Calculated properties

At the DFT (LDA) level, a neutral O monovacancy (VO) (next to 2 Nb, 4 O and 2 Y) in yttrium niobate in P2_1 (supercell size: 24 atoms, reference: pure elements) shows a defect formation energy of 5.86 eV.
According to DFT (PBEsol), a neutral Ag monovacancy (VAg) (site 2 of 3) in Ag3Cu3Sn2 in Pm (supercell size: 32 atoms, reference: pure elements) has a defect formation energy of 0.34 eV.
At the SCAN level, a neutral Al monovacancy (VAl) in ordered Sc0.5Al0.5N in R3m (supercell size: 28 atoms, reference: pure elements) (remark: doubtful: it includes the strain energy of another functional's geometry) shows a defect formation energy of 8.32 eV.
According to PET-OMat-S (machine-learned potential), a neutral W antisite on the Nb site (WNb) in NbWS3Te in P3m1 (supercell size: 24 atoms, reference: pure elements) (remark: doubtful: it includes the strain energy of another functional's geometry) has a defect formation energy of 0.67 eV.
According to LAK, a neutral Ga antisite on the Sb site (GaSb) (site 1 of 2) in Ga3AsSb2 in P3m1 (supercell size: 24 atoms, reference: pure elements) (remark: doubtful: it includes the strain energy of another functional's geometry) has a defect formation energy of 1.20 eV.
According to MACE-MPA-0 (machine-learned potential), a neutral Zn antisite on the Pb site (ZnPb) in ZnPb in Pm-3m (Pb-rich case, periodic cell with 32 atoms) has a defect formation energy of -0.32 eV.
According to PET-OMAD-S (machine-learned potential), a neutral Ba monovacancy (VBa) in CsBaSb4 in Pm (supercell size: 36 atoms, reference: pure elements) has a defect formation energy of 3.44 eV.
According to DFT (LDA), a neutral Ge antisite on the C site (GeC) in Si2CGe in R3m (supercell size: 28 atoms, reference: pure elements) has a defect formation energy of -1.12 eV.
According to WC, a neutral O monovacancy (VO) (next to 1 Ge) in MgGeFe4O8 in F-43m (supercell size: 28 atoms, reference: pure elements) (remark: doubtful: it includes the strain energy of another functional's geometry) has a defect formation energy of 3.18 eV.
At the PET-MAD-S 1.6 (machine-learned potential) level, a neutral Hf antisite on the Ta site (HfTa) (site 1 of 3) in Hf2ZrTa3N6 in P3m1 (supercell size: 48 atoms, reference: pure elements) shows a defect formation energy of -1.16 eV.
At the DFT (r2SCAN) level, a neutral N monovacancy (VN) (next to 2 Hf, 2 Ti and 2 Zr) in HfZr3Ti2N6 in Cm (supercell size: 36 atoms, reference: pure elements) (remark: doubtful: it includes the strain energy of another functional's geometry) shows a defect formation energy of 3.35 eV.
According to DFT (PBE), a neutral Al antisite on the As site (AlAs) (site 1 of 3) in Al3PAs2 in C222 (supercell size: 24 atoms, reference: pure elements) has a defect formation energy of 3.50 eV.
At the DFT (PBE) level, a neutral Ir monovacancy (VIr) in iridium monosilicide in P2_13 (Ir-rich case, periodic cell with 32 atoms) (remark: doubtful: it includes the strain energy of another functional's geometry) shows a defect formation energy of 0.96 eV.
At the DFT (PBEsol) level, a neutral W monovacancy (VW) in ordered W0.5Mo0.5S0.5Se1.5 in P3m1 (in-plane strain: -2% biaxial, plane: (0001), cell size: 24 atoms, μi = μi(pure element)) (remark: doubtful: it includes the strain energy of another functional's geometry) shows a defect formation energy of 5.30 eV.
According to DFT (PBEsol), a neutral Sn antisite on the Si site (SnSi) (next to 2 Si and 2 Sn) in ordered Sn0.25Si0.75 in P-4m2 (Si-rich case, periodic cell with 32 atoms) has a defect formation energy of -0.22 eV.
At the RPBE+D3 level, a neutral Zn interstitial (Zn_i) in wurtzite zinc telluride in P6_3mc (Zn-rich case, periodic cell with 36 atoms) (remark: doubtful: it includes the strain energy of another functional's geometry) shows a defect formation energy of 1.62 eV.